According to rev-vdW-DF2, the band of the bend of SiH bonded to two Ge (mixed with the bend of H bonded to two Si; the lower in wavenumber of 2 such; one mode per cell) at the reacting site after the step H* + H* → H2(g) (with both atoms from the first of two neighbouring top atoms that aren't dimerised (SiH-H and SiH-H); each site atom also has an outer H) on H-covered Ge(001)-2×1, with its top layer of Si (2.6 nm² cell) (remark: not checked against measurements; the product may have lower forms) has an infrared band strength per cell for out-of-plane polarisation of 0.0 km/mol. According to r²SCAN, the coherent twin boundary on (111) in Rh [Fm$\bar{3}$m] (2% biaxial tensile strain in the plane) (remark: rough) has a normal displacement across the fault (positive for expansion) of -0.01 Å. At the HSE06 ΔSCF on r2SCAN geometries level, the H$_{i}$–v$_{Si}$ complex in HfO$_{4}$Si [I4$_{1}$/amd] (charge -3, atom: O with 1 H at 0.98 Å and 2 Hf at 2.04 to 2.16 Å, 1.0 Å from the defect) (remark: such values missed their lab check) shows an O 1s binding energy shift with respect to the pristine bulk of -1.22 eV. At the DD-PBE0 on HSE06 geometries level, W$_{i}$ in alpha-Al$_{2}$O$_{3}$ [R$\bar{3}$c] (charge +1, spin 1/2, about Ci symmetry, nucleus: Al with 6 O at 1.79 to 2.22 Å and 1 W at 2.28 Å, 2.28 Å from the atom with the most spin, mean of 2 alike) shows a ²⁷Al C$_{Q}$ of -12.1 MHz and a ∫(ρ↑ − ρ↓) dV over the atom's Voronoi cell of 0.006 electrons. At the ωB97X-D3(BJ) level, gaseous OsF6 (name: osmium hexafluoride) shows a central atom–ligand distance d(Os–F) of 1.829 Å, a smallest F–Os–F bond angle of 89 deg and a widest angle at osmium between two Os–F bonds of 180 deg. According to r2SCAN-D4/SMD//B3LYP-D4, Si–O bond cleavage in Si(OSiH$_{3}$)$_{2}$(OH)-OSiH$_{3}$ (a cluster model of SiO$_{2}$) by aqueous NH$_{2}$OH attacking through its O atom (3 additional explicit H₂O, etchant at 1 mol L⁻¹, associative reaction path) (remark: this method missed its lab check) has a Gibbs free energy barrier at 25 °C (largest rise from the reactants or any preceding minimum) of 82.9 kJ mol⁻¹ and a log10 of the pseudo-first-order Eyring rate constant per bond in s⁻¹ at 25 °C and 1 mol/L etchant of -1.7. According to binary-encounter-Bethe (BEB) theory on Hartree-Fock orbitals with an ωB97M-V threshold, gaseous IrO2Br2 (name: dibromodioxoiridium) (remark: not checked against measurements; its ionization threshold is unsure; Hartree-Fock's electronic state may differ from DFT's) has a Maxwellian electron-impact ionization rate coefficient at T$_{e}$ = 2 eV of 2.6e-16 m³/s, a Maxwellian electron-impact ionization rate coefficient at T$_{e}$ = 3 eV of 2.4e-15 m³/s, a Maxwellian electron-impact ionization rate coefficient at T$_{e}$ = 5 eV of 1.7e-14 m³/s and a Maxwellian electron-impact ionization rate coefficient at T$_{e}$ = 10 eV of 9.1e-14 m³/s. According to RPBE on rescaled rev-vdW-DF2 geometries, atomic oxygen incorporated interstitially just below the (0001)-oriented Ru surface (1.7 O atoms/nm², lowest-energy site 2.15–4.3 Å below the surface) (remark: the same calculation in rev-vdW-DF2 missed its lab check on pure metals) has an absorption energy (O referenced to gas-phase H$_{2}$O − H$_{2}$, negative = exothermic) of 4.04 eV and a relative energy (on-surface oxygen taken as zero) of 4.28 eV. At the one-shot HSE06 on r2SCAN+rVV10 orbitals and geometries level, an isolated HfO$_{2}$(110) slab of 5 cation layers cleaved from the bulk polar orthorhombic Pmn21 phase (indexed with a = 3.4 Å, b = 5.1 Å, c = 3.8 Å, coverage of 2 H$_{2}$O per 47 Å² on each surface) (remark: not checked against measurements; sensitive to the arrangement of H) shows an ionisation energy change ΔIE from the bare film (bulk band-edge reference, two-face average) of -0.36 eV. At the scalar-relativistic ωB97M-V level, an isolated Te⁰–Tl⁰ atom pair (lowest-energy electronic solution found, vs. two non-interacting atoms) (remark: not checked against measurements; lacks spin-orbit coupling, which matters here) shows a V(r = 1.2 Å) of 149.8 eV, a V(r = 1.3 Å) of 97.15 eV, a V(r = 1.4 Å) of 63.39 eV, a V(r = 1.5 Å) of 41.38 eV, a V(r = 1.6 Å) of 26.80 eV and a V(r = 1.8 Å) of 10.41 eV. At the one-shot HSE06 on r2SCAN+rVV10 orbitals and geometries level, a vacuum-separated Hf$_{0.5}$Zr$_{0.5}$O$_{2}$ (001) slab containing 6 cation planes and constructed from the non-centrosymmetric orthorhombic structure (space group Pca2_1) (polar axis c, Hf and Zr in alternate planes, with 2 × (OH⁻ added on the positive face and H⁺ added on the negative face) per 26 Å² cell, faces named by its polarization as cut) (remark: not checked against measurements) shows an E$_{rel}$ of the parent crystal (reference: bulk monoclinic P21/c) of 66.7 meV per cation. According to r2SCAN+rVV10//rev-vdW-DF2, the reaction Mo(N(CH3)2)* + O* → Mo(CH3NCH2)* + OH* on Mo(110) (remark: the same calculation in rev-vdW-DF2 missed its lab check) has an activation energy relative to the separately adsorbed reactants of 1.49 eV.